First-principles data

bixbyite diindium trioxide, N substitutional on O neighboring a F substitutional on O, ground-state structure at each charge state q by r²SCAN (remark: the supercell may bias an open shell's anisotropy; not checked against measurements) -> (dE_f/dε_∥)_min over orientations, (001) biaxial strain, tension positive, q = +1, EF = E_VBM -67 meV/%, (dE_f/dε_∥)_max over orientations, (001) biaxial strain, tension positive, q = +1, EF = E_VBM -33 meV/%, strain sensitivity of the defect formation energy under [110] uniaxial tensile stress, signed minimum over orientations (q = +1, Fermi level at VBM) -46 meV/%, max. dE_f/dε over orientations (uniaxial stress ∥ [110], tensile ε > 0, q = +1, EF = E_VBM) 1 meV/%
hydrogenated amorphous silicon carbonitride (SiCN:H) with 39% H (modelled as Si36N22C28H54), one Ar atom, at one cell's bottleneck, centred 2.02 Å from the nearest atom of the undisturbed glass, closest contact Ar to H 2.22 Å by r²SCAN+rVV10 (remark: not checked against measurements; the glass is a bond-switching model) -> activation energy of permeability (peak of the lowest-barrier path across the glass, gas-phase reference) 0.60 eV, overall diffusion barrier along the optimal minimum-energy path (MEP) through the glass, referenced to the lowest-energy site 0.71 eV, ZPE-corrected minus uncorrected permeation barrier 0.02 eV
alpha-aluminum(III) oxide, Fe substitutional on Al, ground-state structure at each charge state q by HSE06 (remark: the supercell may bias an open shell's anisotropy; not checked against measurements) -> formation energy sensitivity to equibiaxial tensile strain in the (001) plane for the defect with charge 0, ∂E_form/∂ε -116 meV/%, ∂E_form/∂ε for [100] uniaxial loading with free lateral relaxation, tensile strain positive, charge 0 -41 meV/%
Ta at the Mo(001)/TiN(001) coincidence interface, Γ = 1/0.79 atoms/nm², 8:9 interface supercell, twisted by 45°, TiN lattice strained -0.7% and -0.7% by r²SCAN (remark: not checked against measurements; an idealized interface, with no sites tried inside the TiN) -> surface segregation energy, substitutional solute in bulk Mo to the TiN fracture surface, negative if bound 4.74 eV